Computed values

α-Al2O3 (space group R-3c), Au on Al's site, charge -2, atom: Al with 6 O at 1.87 to 1.96 Å, 3.2 Å from the defect | HSE06 ΔSCF on r2SCAN geometries (remark: such values missed their lab check, which had only other elements) | core-level Al 2p binding-energy shift (relative to the perfect crystal) -1.23 eV
bare MgO(100), reaction Mg(HCOO)2* + 2 H* (on O) → Mg vacancy holding 2 H + Mg(HCOO)2(g) at a top Mg atom (originally bonded to 5 O), 1.41 nm² cell | HSE06-D3(BJ)//r2SCAN+rVV10 (remark: not checked against measurements; a state may be metastable) | desorption energy of the etch product 3.41 eV
β-Sn (431) twin GB | r²SCAN (remark: not checked against measurements; r2SCAN puts another bulk phase lower; a lower structure may exist; the work of separation may be too high) | work of separation 0.88 J/m²
B-Nb2O5 (space group C2/c), Ru on Nb's site | DD-RSH-CAM | distance from the Ru atom to its nearest neighbour, O (charge 0) 1.77 Å | displacement of the Ru atom from the lattice site (charge 0) 0.14 Å | distance from the Ru atom to its nearest neighbour, O (charge -1) 1.79 Å | displacement of the Ru atom from the lattice site (charge -1) 0.17 Å | distance from the Ru atom to its nearest neighbour, O (charge -2) 1.96 Å | displacement of the Ru atom from the lattice site (charge -2) 0.23 Å
an isolated pair of neutral Ne and Pd atoms, lowest electronic state found | scalar-relativistic r2SCAN | highest occupied orbital energy (0.5 Å apart) -5.98 eV | highest occupied orbital energy (0.6 Å apart) -6.07 eV | highest occupied orbital energy (0.7 Å apart) -5.77 eV | highest occupied orbital energy (0.8 Å apart) -5.30 eV | highest occupied orbital energy (0.9 Å apart) -4.98 eV | highest occupied orbital energy (1 Å apart) -4.99 eV
bare Ru(0001) surface, reaction Hthd → C11H19O2* + H* (by C-H scission; Hthd = 2,2,6,6-tetramethyl-3,5-heptanedione (enol)), 1.57 nm² surface unit cell, gas-phase pressure of 10 Pa | transition-state theory on optB88-vdW//r2SCAN+rVV10 (remark: r2SCAN+rVV10 missed its lab check on sticking probabilities) | Arrhenius activation energy of the reaction from the adsorbed state (250 °C) 0.43 eV | log10 of the rate constant of the reaction from the adsorbed state in s⁻¹ (250 °C) 9.0 | log10 of the reverse rate constant in s⁻¹ (250 °C) 7.2 | log10 of the reaction probability per collision (250 °C) 0.0
the reaction W(CO)5* → W(CO)4* + CO* on Si-terminated tetragonal WSi2(112) | harmonic transition-state theory on RPBE//rev-vdW-DF2 | log10 of the forward rate constant in s⁻¹ (200 °C) 9.6 | log10 of the forward rate constant in s⁻¹ (300 °C) 10.3 | log10 of the forward rate constant in s⁻¹ (400 °C) 10.8 | log10 of the backward rate constant in s⁻¹ (300 °C, per site at unit coverages) 7.5
[Co(C6H6O7)(H2O)3] in water, octahedral, quartet, ligand bound by 1 alcohol OH and 2 carboxyl O, protonated at carboxyl O and coordinated alcohol O; ligand, in any protonation state: citrate | B3LYP-D4/C-PCM with no outer waters | highest harmonic wavenumber 3829 cm-1
an O vacancy holding two H in amorphous In-Ga oxide (In:Ga = 1:1), mean over sites | HISS + transition-state theory with r2SCAN prefactors (remark: a learned potential made the glass; not checked against measurements) | log10 of the lowest-barrier hop's rate per second (charge 0, from two H on metals to one H on metal and a hydroxyl, at 100 °C) -5.6 | log10 of the lowest-barrier hop's rate per second (charge 0, from two H on metals to one H on metal and a hydroxyl, at 250 °C) -0.2 | log10 of the lowest-barrier hop's rate per second (charge 0, from two H on metals to one H on metal and a hydroxyl, at 400 °C) 2.8
F⁻ + IrOF⁺ ion-pair channel of gas-phase IrOF2 under electron impact | PBE0-D3(BJ)//ωB97X-D3(BJ) (remark: not checked against measurements) | thermochemical threshold energy at 0 K 10.67 eV
gas-phase ion-pair formation e⁻ + 2-C5F8 → CF3CCCF2CF2⁺ + F⁻ + e⁻, parent molecule: octafluoro-2-pentyne | r2SCAN-D4//ωB97X-D3(BJ) (remark: not checked against measurements) | thermochemical threshold energy at 0 K 10.80 eV
peroxide O-O bond arising from self-trapping of holes (net charge +2) in amorphous In-Ga-Zn-O with [In]:[Ga]:[Zn] = 1:3:6, on atoms within a few Å of an O site at the VBM, initial O–Zn bond lengths 1.95, 1.96, 2.04 and 2.06 Å | HSE (remark: a learned potential made the glass; not checked against measurements, and a related check on crystals missed; one site in one model) | transition level below conduction band (+2/0) 2.17 eV | transition level above valence band (+2/0) 0.45 eV
gas-phase dissociation Al(acac)⁺ → Al⁺ + acac, acac: acetylacetonato | ωB97M-V//ωB97X-D3(BJ) (remark: not checked against measurements) | dissociation energy at 0 K 3.98 eV
wurtzite-structure GaN with 4.17% of its cation sites occupied by Sb, 0 GPa, Ga46Sb2N48 quasirandom supercell, single configuration | HSE (remark: this method missed its lab check) | calculated band gap (counting any defect levels) 1.58 eV
the gas-phase dissociative ionization e⁻ + CdMe → Cd + CH3⁺ + 2 e⁻ | B2GP-PLYP-D3(BJ)//ωB97X-D3(BJ) (remark: not checked against measurements) | thermochemical threshold energy at 0 K 10.13 eV
amorphous SiO2 with 4.1 OH per nm², reaction [CH3O3S]* + Hf(NMe2)4 → NMe2* + [CH3O3S]Hf(NMe2)3 (Hf(NMe2)4 = tetrakis(dimethylamido)hafnium) at a full inhibitor layer of methanesulfonic acid (bound by MeSO3H + OH* → CH3SO3* + H2O; 3.4 per nm²), less one molecule per cell,, 1.45 nm² cell | r2SCAN+rVV10 (remark: not checked against measurements; one patch of a glass that a learned potential made; the separated products may be too high; the slab has a lower form) | reaction energy (from the separated reactants to the separated products) -0.70 eV
CHC adsorbed on Ru/Si-terminated CsCl-type RuSi(110) | rev-vdW-DF2 | net Bader charge on the adsorbate -1.14 e | work function change on adsorption (one adsorbate per 0.97 nm²) -0.27 eV | highest harmonic wavenumber of the adsorbate 3155 cm-1
AlH2(N(CH3)3)(ads) → AlH2(ads) + N(CH3)3(ads) on RhAl(110) (Al/Rh-terminated) | r2SCAN+rVV10//rev-vdW-DF2 (remark: the same calculation in rev-vdW-DF2 missed its lab check) | activation barrier from the adsorbed reactant 0.90 eV
an adlayer of CHC on N-terminated ε-TaN(10-11), 1.12 nm² cell | rev-vdW-DF2 | work function (0.9 per nm²) 4.38 eV | mean Bader charge per adsorbate (0.9 per nm²) -1.50 e | work function (2.7 per nm²) 4.58 eV | mean Bader charge per adsorbate (2.7 per nm²) -1.35 e | work function (3.6 per nm²) 4.56 eV | mean Bader charge per adsorbate (3.6 per nm²) -1.36 e
SiH3OC(CH3)(CHC(CH3)(O)) adsorbed on the Rh(111) surface | rev-vdW-DF2 (remark: a lower, chelated state may have been missed; some starts fell apart, so it may be short-lived) | zero-point energy change on adsorption -0.07 eV | net Bader charge on the adsorbate -0.46 e | work function change on adsorption (one adsorbate per 1.01 nm²) -1.05 eV | highest harmonic wavenumber of the adsorbate 3038 cm-1
a-InGaZnO4 (cooling rate 270 K/ps), O atom (bonded to 3 Ga; 3.06 Å from the defect) at an O vacancy holding one H (charge -1; as H on metal; the missing O was bonded to 2 In and 1 Ga; nearest metals Ga at 1.6 Å, In at 2.1 Å, In at 2.7 Å, Ga at 3.5 Å and Ga at 3.6 Å) | LAK on r2SCAN geometries (remark: such values missed their lab check; a learned potential made the glass; it may ionize in a larger cell; metals trap two of the electrons, and in HSE06 such forms are almost never as stable as charge +1) | quadrupole coupling C_Q of ¹⁷O 6.54 MHz
α-PbO2 phase of TiO2 with 1 Al substituting for Ti and 1 Cl for O per 16-formula-unit cell, minimum-energy configuration among those examined, symmetry P1, at zero applied stress | HSE06 on r2SCAN+rVV10 geometries (remark: not checked against measurements; the α-PbO2-type cell's phonons weren't tested) | calculated band gap 4.14 eV
dipolar dissociation (DD) channel e⁻ + YH2(OH) → [OH]⁻ + [YH2]⁺ + e⁻ (gas phase) | ωB97M-V//ωB97X-D3(BJ) (remark: not checked against measurements) | thermochemical threshold energy at 0 K 10.11 eV
GaN(10-10) surface with one terminal Ga-F bond per top-layer Ga and one terminal N-H bond per top-layer N, etch step *NH + HBr(g) → Br (on 1 Ga) + *NH-H (HBr splitting its H-Br bond), lateral cell size: 0.99 nm² | r2SCAN+rVV10 (remark: not checked against measurements) | adsorption energy before reaction (negative if bound) -0.50 eV | reaction energy (from the separated reactants to the product) 0.81 eV